DFT results

Formula; Symmetry; Method; Remark; Total energy with respect to the I-4-ordered phase [meV atom⁻¹]
Ag2InAsS4; Ama2, no. 40; PET-MAD-S 1.6 (machine-learned potential); doubtful: the cells may differ in a second way, such as a distortion that only some of them made, so their differences needn't come from the stated change; -34.26
BeCu2GeS4; Aem2, no. 39; r2SCAN+D3(BJ); doubtful: it includes the strain energy of another functional's geometry; 15.80
Ag2GaBSe4; Ama2, no. 40; DFT (PBEsol); -; 64.53
AgLiIn2Te4; Aem2, no. 39; hybrid DFT (HSE06); doubtful: it includes the strain energy of another functional's geometry; 36.31
Li2TlGaSe4; Aem2; DFT (r2SCAN); doubtful: it includes the strain energy of another functional's geometry; 30.57
MgZn2HgSe4; Aem2, no. 39; hybrid DFT (HSE06); -; 0.321
MgAg2GeSe4; P1, no. 1; MS1; doubtful: it includes the strain energy of another functional's geometry; 16.64
AgBiSiSe4; P1, no. 1; DFT (r2SCAN); -; -5.311
Al4Si2SeS; P1, no. 1; WC; -; 40.38
CaMgPb2P4; I-42m, no. 121; DFT (PBEsol); -; 23.87
NaAgIn2Se4; Fmm2, no. 42; WC; doubtful: it includes the strain energy of another functional's geometry; 12.57
MgZnSn2As4; Aem2, no. 39; MS-PBEl; doubtful: it includes the strain energy of another functional's geometry; 23.71
Cu2SnSiP4; Aem2, no. 39; N12; doubtful: it includes the strain energy of another functional's geometry; 22.94
CuHg2GaSe4; Ama2, no. 40; SOGGA11-X; doubtful: it includes the strain energy of another functional's geometry; 8.137
Ag2SbGaSe4; Ama2; hybrid DFT (HSE06); doubtful: it includes the strain energy of another functional's geometry; 32.58
Hg2MgZnSe4; Ama2; hybrid DFT (HSE06); -; 0.471